First-principles data

AlEt3 adsorbed on bare monoclinic ZrO2(-111), coverage 0.75 per nm², intact; r2SCAN+rVV10; shortest bond from adsorbate C to surface Zr 2.68 Å; shortest bond from adsorbate Al to surface O 1.79 Å; largest change in Al-C bond length on adsorption 0.135 Å; largest change in C-H bond length on adsorption 0.010 Å